LiRh2Bi (space group Fm-3m), (110) surface by the study of adsorption in BEEF-vdW (on RPBE's structures) -> spread of the adsorption energy of H over BEEF-vdW's ensemble 0.11 eV, spread of the adsorption energy of OOH over BEEF-vdW's ensemble 0.46 eV, spread of the adsorption energy of H less that of OOH over BEEF-vdW's ensemble 0.38 eV
Ca3Ga3Al (space group No. 12) by r2SCAN -> bulk modulus 47 GPa
AgP2 (space group No. 14) by HSE06 -> theoretical band gap 1.23 eV
Ti2NbO5 (space group C2/m) by r2SCAN -> volume 11.3 Å³/atom
RbSn3As3 (space group No. 62), (102) slab by r2SCAN+rVV10 -> surface energy 0.48 J/m2
SrTa2Sb2O9 (space group No. 42) by DD-r2SCANH with spin-orbit coupling -> theoretical band gap 3.73 eV
BiInTe (space group Pbam) by the study of doping limits (r2SCAN+rVV10, against HSE06's band edges) -> p-type doping limit above the valence-band top -0.18 eV, n-type doping limit below the conduction-band bottom -0.31 eV
GaBO3 (space group R-3c) by r2SCAN -> density 5.79 g/cm³, cohesive energy 4.93 eV/atom
Y12Ni6Bi (space group No. 204), species: H2 by r2SCAN -> energy given off on taking up H2 2.29 eV per molecule, mass that the first step takes up as H2 0.50 %
VCr2Si (space group No. 131) by r2SCAN -> bulk modulus 248 GPa
GeAsSe (space group Pnna) by r2SCAN+D4 -> exfoliation energy 15.8 meV/Å², depth of a free layer's highest filled level below the vacuum's 5.925 eV, net moment of a free layer 0 μB per nm², theoretical excess of a free layer's least direct gap over its band gap 0.04 eV, theoretical excess of a free layer's band gap over the crystal's 0.40 eV
CaY2O4 (space group No. 227) by r2SCAN+rVV10 -> shear modulus 49 GPa, Young's modulus 129 GPa